Simulation summary

Task: estimate the r²SCAN+rVV10 result for YAg5Te4 (space group P2/c).
Answer: total magnetic moment per atom 0.0 μB/atom

Task: estimate the DFT (r2SCAN) result for orthorhombic MnCo2Pt3 (space group Cmmm).
Answer: total magnetic moment per atom 0.0 μB/atom

Task: estimate the optB86b-vdW result for epsilon-gallium selenide.
Answer: total magnetic moment per atom 0.0 μB/atom

Task: estimate the DFT (r2SCAN) result for hexagonal SrCoAl4 (space group P6/mmm).
Answer: total magnetic moment per atom 0.0 μB/atom

Task: estimate the DFT (r2SCAN) result for tetragonal calcium lanthanum sulfide (CaLa2S4) (space group I-42d).
Answer: total magnetic moment per atom 0.0 μB/atom

Q: What does rev-vdW-DF2 give for rhombohedral SrPb2SbAs (space group R3m)?
A: The total magnetic moment per atom is 0.0 μB/atom.

Task: estimate the DFT (r2SCAN) result for monoclinic Cu5Sn4 (space group C2).
Answer: total magnetic moment per atom 0.0 μB/atom

Q: What does DFT (r2SCAN) give for cubic Hf2Ni3PdAl2 (space group Pn-3m)?
A: The total magnetic moment per atom is 0.0 μB/atom.

Task: estimate the r²SCAN+rVV10 result for Sr2MgN2 (space group I4/m).
Answer: total magnetic moment per atom 0.0 μB/atom

Q: What does HSE06+D3 give for orthorhombic Cs2CaGeTe2Se2 (space group Fmm2)?
A: The total magnetic moment per atom is 0.0 μB/atom.

Task: estimate the DFT (r2SCAN) result for tetragonal VNi12CuZn2 (space group P4/mmm).
Answer: total magnetic moment per atom 0.3 μB/atom

Task: estimate the r²SCAN+rVV10 result for triclinic Zn4In3Al3Sb2N12 (space group P1).
Answer: total magnetic moment per atom 0.0 μB/atom

Task: estimate the r²SCAN+rVV10 result for rhombohedral silver bismuth sulfide (AgBiS2) (space group R-3m).
Answer: total magnetic moment per atom 0.0 μB/atom

Q: What does hybrid DFT (HSE06) give for monoclinic Rb2Cu2ThS4 (space group C2/m)?
A: The total magnetic moment per atom is 0.0 μB/atom.

Task: estimate the DFT (r2SCAN) result for triclinic Ca10(CO3)(PO4)6 (space group P1).
Answer: total magnetic moment per atom 0.0 μB/atom

Q: What does DFT (r2SCAN) give for cubic ScRh2Ga (space group Fm-3m)?
A: The total magnetic moment per atom is 0.0 μB/atom.

Task: estimate the r²SCAN+U result for ScRhV2O8 (space group C2/m).
Answer: total magnetic moment per atom 0.0 μB/atom

Q: What does DFT (r2SCAN) give for hexagonal Bi2Ge3O9 (space group P6_3/m)?
A: The total magnetic moment per atom is 0.0 μB/atom.

Task: estimate the DFT (r2SCAN) result for tetragonal Y3Ni8Ge8 (space group I4/mmm).
Answer: total magnetic moment per atom 0.0 μB/atom

Task: estimate the HSEsol result for chalcopyrite-type zinc tin phosphide.
Answer: total magnetic moment per atom 0.0 μB/atom

Q: What does DFT (r2SCAN) give for triclinic Nb4MoO13 (space group P1)?
A: The total magnetic moment per atom is 0.0 μB/atom.

Q: What does DFT (r2SCAN) give for rhombohedral Tl3Nb4O12 (space group R-3m)?
A: The total magnetic moment per atom is 0.0 μB/atom.

Task: estimate the hybrid DFT (HSE06) result for zinc-blende ruthenium carbide.
Answer: total magnetic moment per atom 0.0 μB/atom

Q: What does DFT (r2SCAN) give for trigonal La3Al5SiO14 (space group P3)?
A: The total magnetic moment per atom is 0.0 μB/atom.

Task: estimate the DFT (r2SCAN) result for cubic Y8Ru3Pt21 (space group Fm-3m) (remark: the magnetic order is undecided).
Answer: total magnetic moment per atom 0.0 μB/atom

Task: estimate the DFT (r2SCAN) result for orthorhombic Ba5NiPd3Zn (space group Cmc2_1).
Answer: total magnetic moment per atom 0.0 μB/atom

Q: What does r²SCAN+rVV10 give for monoclinic BaPd2Bi2 (space group P2_1/m)?
A: The total magnetic moment per atom is 0.0 μB/atom.

Task: estimate the r²SCAN+rVV10 result for monoclinic Co2PdTa4Se12 (space group C2/m).
Answer: total magnetic moment per atom 0.0 μB/atom

Q: What does DFT (r2SCAN) give for rhombohedral hafnium(IV) nitride (Hf3N4) (space group R-3m)?
A: The total magnetic moment per atom is 0.0 μB/atom.

Q: What does DFT (r2SCAN) give for Ni2ZnGa (space group P21)?
A: The total magnetic moment per atom is 0.0 μB/atom.

Task: estimate the DFT (r2SCAN) result for rhombohedral PbHf4SnN3 (space group R3m).
Answer: total magnetic moment per atom 0.0 μB/atom

In experiments on HoCu4Ag (F-43m), the saturation moment per atom is 1.39 μB (AuBe5 type, polycrystal, 4.2 K, extrapolated to infinite field, Faraday magnetization).
Task: estimate the DFT (r2SCAN) result for cubic HoCu4Ag (space group F-43m) (remark: 4f moments left out).
Answer: total magnetic moment per atom 0.0 μB/atom